Calculated properties

formula & case & theory & remark & result \\
\hline
Cl₂/(2×1)-O/Mo(110) with half a monolayer of threefold-site O & coverage 0.89 per nm², reacted: split into 2 × Cl (on Mo), 1 Cl-Cl bond opened & vdW-DF2 & - & d_min(Cl_ads-Mo_surf) 2.56 angstrom \\
SiMe3Cl adsorbed on bare β-Mo2N(001) & coverage 0.69 per nm², intact & r²SCAN+rVV10 & the surface is metastable, as it has a lower form; at best metastable, as a reacted form is lower in r2SCAN+rVV10 & d_min(Cl_ads-Mo_surf) 2.67 angstrom; largest adsorption-induced change in Si-Cl bond length 0.046 angstrom; largest adsorption-induced change in C-H bond length 0.012 angstrom \\
SiCl2 adsorbed on Si-terminated Mo3Si(110) & - & rev-vdW-DF2 & - & d_min(Cl–Mo), adsorbate Cl to surface Mo 2.68 angstrom; minimum Si-Si bond length between adsorbate and surface 2.36 angstrom; d_min(Si–Mo), adsorbate Si to surface Mo 2.45 angstrom; longest chlorine-silicon bond length in the adsorbate 2.21 angstrom \\